- gas-phase abstraction pathway from CoCl2 + SiCl3 to CoCl + SiCl4: PW6B95-D3(BJ)//ωB97X-D3(BJ) (remark: the same calculation in ωB97M-V missed its lab check on activation energies; the saddle lies below the separated products) H(TS) − H(separated reactants) at 298 K on the triplet (S = 1) surface -112.7 kJ/mol
- aqueous-phase F⁻ attack that cleaves the Si–N bond of the SiN_x model cluster Si(NH2)2(OH)-NH2, 3 additional explicit water molecules, 1 M etchant, associative mechanism: ωB97M-V/SMD//B3LYP-D4 (remark: this method missed its lab check) third-step (H transfer) transition-state electronic energy relative to the reactants at infinite separation -32.1 kJ/mol, electronic energy ΔE of the fourth reaction intermediate (adduct) referenced to infinitely separated reactants -43.3 kJ/mol, electronic energy of the fifth intermediate (adduct) relative to the separated reactants -42.6 kJ/mol, electronic energy of TS4 (Si–N bond cleavage) relative to the separated reactants -40.2 kJ/mol